{"formula": "tetragonal KHBr2(100) surface", "sg": "No. 140", "case": "thickness t = 14.5 Å", "xc": "TASK", "remark": "doubtful: the result may have an error that comes from the set-up or the analysis", "theoretical bandgap [eV]": 7.08}
{"formula": "Mg2PtAl", "sg": "P63/mmc", "case": "(0001) surface, 12.9 Å film", "xc": "r2SCAN", "theoretical bandgap [eV]": 0.00}
{"formula": "rhombohedral Ni2AgSn4(0001) surface", "sg": "No. 166", "case": "thickness t = 8.8 Å", "xc": "PBEsol+DMFT", "theoretical bandgap [eV]": 0.00}
{"formula": "monoclinic Sr5N2S2", "sg": "No. 12", "xc": "PBEsol", "theoretical bandgap [eV]": 0.77}
{"formula": "hexagonal La3PdGa3Ge2(10-10) surface", "sg": "No. 189", "case": "thickness t = 18.8 Å", "xc": "HSE06", "theoretical bandgap [eV]": 0.00}
{"formula": "tetragonal HgTlCl", "sg": "No. 129", "xc": "HSE06", "theoretical bandgap [eV]": 0.00}
{"formula": "triclinic ordered Mo0.5W1.5OsTe4", "sg": "No. 1", "xc": "mBEEF", "theoretical bandgap [eV]": 0.41}
{"formula": "LaIrAs2", "case": "(11-20) film, about 10 Å thick (on the ordered crystal's own axes), with Y for the outermost La", "xc": "HISS", "theoretical bandgap [eV]": 0.00}